First-principles data

When P on the O site (P_O) (site 2 of 2) in orthorhombic calcium magnesium oxide (Ca₂MgO₃) in Immm, No. 71 (1 out of 15) is calculated with MACE-MPA-0 (machine-learned potential), the energy of substitution is 6.21 eV.
We ran HSE06 hybrid DFT on Ga on the Pb site (Ga_Pb) (next to 1 S and 5 Te) in triclinic Pb₆STe₅ in P1̄, No. 2 (1 out of 12) (remark: doubtful: it includes the strain energy of another functional's geometry) and found that its energy of substitution is 0.87 eV.